Simulation summary

SrHOI [Pnma], (010) surface, 10.5 Å film | r2SCAN | E_vac − E_CBM: 1.39 eV
HfBa₂S₂Se₂ [I4/mmm, #139] | TASK (remark: doubtful) | hole effective mass mh* harmonically averaged over directions: 0.922 m_e
Ga₃InSe₄ [P2/m, #10], sheet, layer count 1 | rVV10 | ΔEf: -0.46 eV per atom
TaW2Mo4 [I4mm], (110) surface, 11.1 Å film | r2SCAN | average distance from each atom to its closest neighbor: 2.665 angstrom | separation of the film's two opposite outermost atomic planes: 8.998 angstrom | separation of the closest pair of atoms: 2.606 angstrom
Ni₄FeMn₅ [P4/m, #83], neutral iron-on-manganese antisite (FeMn) (8-fold site), 30-atom host supercell, chemical potentials taken from the elemental phases | HSE06 (remark: doubtful: it includes the strain energy of another functional's geometry) | formation energy E_f: 0.17 eV
SbSe₂ [P3̄m1, #164] | HSE06+D3(BJ) | near-Fermi-level density of states (DOS, window half-width ≈ 0.2 eV): 0.459 states/eV per atom | average electron speed at the Fermi level: 5.465 10⁵ m/s
Ga₂RuCa [R3̄m, #166], (112̄0) surface, 10.5 Å slab | HSE06 | E_vac − EF: 3.90 eV
Nb₂Ti₃ [I4/mmm, #139] | PBEsol | lowest optical phonon frequency at Γ (imaginary shown as negative): 82.58 cm^-1
HPbOI [Pnma], (010) surface, 6.3 Å film | HSE06 | ionisation energy: 5.98 eV
Pd₂Si [P4/nmm, #129], germanium atom occupying a silicon lattice site (GeSi), 1 of 8 replaced | r2SCAN | energy of substitution: 0.43 eV
Cd₄AsSe₂I [I4̄2m, #121] | PBEsol | lowest optical phonon frequency at Γ (imaginary shown as negative): 34.98 cm^-1
D019 Ir₃W [P6₃/mmc, #194] | optB88-vdW | near-Fermi-level density of states (DOS, window half-width ≈ 0.4 eV): 0.564 states/eV per atom